Computed values

crystal; space group; system; theory; remark; result; measured
RuNi2Ga3; P4/mmm; (110)-oriented surface, 8.5 Å film; BEEF-vdW; doubtful: it includes the strain energy of another functional's geometry; surface formation energy 1.16 J/m2; -
Mg5Zn4Al4; P-1; neutral magnesium vacancy defect (VMg) (4-fold site), 26-atom cell, from the pure elements; optB88-vdW; doubtful: it includes the strain energy of another functional's geometry; defect formation enthalpy ΔH_f 0.66 eV; -
Sc2NbZn; P4/mmm; (110)-oriented surface, 4.3 Å film; HSE06 hybrid DFT; -; E_vac − E_F 3.72 eV; -
nickel aluminum oxide (NiAl2O4); Imma; neutral oxygen vacancy defect (VO) (next to 2 Al and 2 Ni), 28-atom cell; HSE06 hybrid DFT; -; "theoretical widest band gap in the vicinity of the Fermi level 2.141 eV; theoretical HOMO-LUMO energy gap ΔE_HL 2.141 eV; total spin moment per cell 7.999 Bohr magnetons; largest local magnetic moment (spin contribution) 1.689 Bohr magnetons"; undoped NiAl2O4 (spinel, Fd-3m): optical gap = 3.34 eV (ceramic, 298 K, UV-Vis absorption)
SrNiCuSi; P-6m2; (11-20)-oriented surface, 8.1 Å film; r2SCAN meta-GGA; -; D(E) averaged from about 0.2 eV below to about 0.2 eV above E_F 0.573 states/eV per atom; -
CsZnI3; C2/m; -; HSEsol; -; theoretical band gap 4.14 eV; -
Cs2RbK2CuSb2; R-3m; -; HSE06 hybrid DFT; -; "theoretical widest band gap in the vicinity of the Fermi level 1.654 eV; theoretical HOMO-LUMO energy gap ΔE_HL 1.654 eV"; -
HfCrAl4; Pmma; (001)-oriented surface, 19.7 Å film; BEEF-vdW; doubtful: it includes the strain energy of another functional's geometry; surface formation energy 1.31 J/m2; -
BaIr2Sn2; Fddd; (010) surface, 8.6 Å film; HSE06 hybrid DFT; -; theoretical band gap 0.00 eV; -
CaMgC3; Pmn2_1; -; GGA-PBEsol; -; "direction-averaged hole mass m_h (harmonic mean) 1.284 mₑ; isotropic shear modulus μ (Hill approximation) 27.29 GPa; VRH-averaged elastic modulus E 72.98 GPa; maximum zone-centre vibrational frequency of the computational cell 1763 cm⁻¹; ν (Hill average) 0.337; longitudinal sound speed in the polycrystalline material 6.917 km s⁻¹"; -
Au5Ag7; Pmm2; -; DFT-LDA; -; D(E) averaged from about 0.4 eV below to about 0.4 eV above E_F 0.268 states/eV per atom; -
Nb8Fe; Fmmm; (010)-oriented surface, 19.4 Å film; GGA-PBEsol; -; E_vac − E_F 4.02 eV; -
Cr2InCl6; P-31m; (11-20)-oriented surface, 12.4 Å film; HSE06 hybrid DFT; -; largest local magnetic moment (spin contribution) 3.552 Bohr magnetons; -
lanthanum vanadate (LaVO4); P4/nbm; (100)-oriented surface, 8.6 Å film; DFT-LDA; -; EA 4.35 eV; -
MnP-type tungsten phosphide; -; -; r2SCAN+SOC; -; D(E) averaged from about 0.4 eV below to about 0.4 eV above E_F 0.427 states/eV per atom; -
HfZr3SeTe7; Pm; -; r2SCAN+SOC; -; D(E) averaged from about 0.4 eV below to about 0.4 eV above E_F 0.233 states/eV per atom; -
B4AsP3; P-43m; -; WC; -; average volume per atom 12.1 Å³/atom; -
KMg4Sb3; P4/mmm; Cu substituting for Mg, 1 in 16; DD-r2SCANH; -; "theoretical widest band gap in the vicinity of the Fermi level 0.734 eV; largest local magnetic moment (spin contribution) 0.238 Bohr magnetons"; -
Mo2Co2Ni3Si8; R3m; substitutional arsenic on the silicon site (AsSi) (site 6 of 8), 1 in 24; r2SCAN meta-GGA; -; "cell length a 3.765 angstrom; c 49.23 angstrom; average distance from the dopant site to its 10 nearest neighbors 2.687 angstrom; volumetric strain based on volume per atom 0.519 %"; -
HfZrTa2Se8; -; atomically thin sheet; GGA-PBEsol; -; E_vac − E_F 4.91 eV; -
YAlN2; Pna2_1; (010)-oriented surface, 3.5 Å film; GGA-PBEsol; -; surface formation energy 1.36 J/m2; -
thortveitite-type scandium pyrogermanate; -; substitutional iridium on the germanium site (IrGe), 1 in 6; r2SCAN meta-GGA; -; "total spin moment per cell 1 Bohr magnetons; largest local magnetic moment (spin contribution) 0.463 Bohr magnetons"; -
HfGe2Si3N8; R-3m; substitutional indium on the silicon site (InSi), 1 in 6; GGA-PBEsol; -; "theoretical widest band gap in the vicinity of the Fermi level 0.962 eV; theoretical HOMO-LUMO energy gap ΔE_HL 0.000 eV"; -
NaAg3S2; Fd-3m; neutral sulfur vacancy defect (VS), 24-atom cell, from the pure elements; r2SCAN+D3(BJ); doubtful: it includes the strain energy of another functional's geometry; defect formation enthalpy ΔH_f 2.32 eV; -
Mn3CuSn2S8; R3m; -; r2SCAN meta-GGA; doubtful: it relaxed to a cell whose proportions differ from the given one's by over 8%; "D(E) averaged from about 0.4 eV below to about 0.4 eV above E_F 0.317 states/eV per atom; electron spin polarization in an energy window around E_F 66.32 %; largest local magnetic moment (spin contribution) 4.219 Bohr magnetons"; -
PbCd2Hg2Se5; P1; neutral mercury vacancy defect (VHg) (site 2 of 2), 30-atom cell; AK13; -; "theoretical widest band gap in the vicinity of the Fermi level 1.497 eV; theoretical HOMO-LUMO energy gap ΔE_HL 0.078 eV"; -
HfTiNbSi6; Cm; neutral silicon vacancy defect (VSi) (next to 1 Nb, 5 Si and 4 Ti), 36-atom cell; HSE06 hybrid DFT; -; D(E) averaged from about 0.4 eV below to about 0.4 eV above E_F 0.415 states/eV per atom; -
corundum-type V2O3; R-3c; H substituting for O, 16.7% H; HSE06 hybrid DFT; -; "D(E) averaged from about 0.4 eV below to about 0.4 eV above E_F 0.003 states/eV per atom; total spin moment per cell 9 Bohr magnetons; largest local magnetic moment (spin contribution) 2.179 Bohr magnetons"; -
Ta2NbWS8; P3m1; substitutional selenium on the sulfur site (SeS) (site 4 of 8), 1 in 32; r2SCAN+rVV10; doubtful: the cells may differ in a second way, such as a distortion that only some of them made, so their differences needn't come from the stated change; D(E) averaged from about 0.4 eV below to about 0.4 eV above E_F 0.464 states/eV per atom; -
CoPt2Ni; Pmm2; (110)-oriented surface, 8.6 Å film; r2SCAN meta-GGA; -; "mean nearest-neighbour (NN) spacing 2.545 angstrom; film thickness measured between the outermost atomic centers 6.577 angstrom; minimum nearest-neighbour distance 2.529 angstrom"; -
RhPt5; P4/mmm; -; SCAN+rVV10; doubtful: it includes the strain energy of another functional's geometry; E_f -0.01 eV atom⁻¹; -
C15 NbCo2; Fd-3m; substitutional gallium on the cobalt site (GaCo), 1 in 16; r2SCAN+rVV10; -; substitution energy E_sub -0.99 eV; -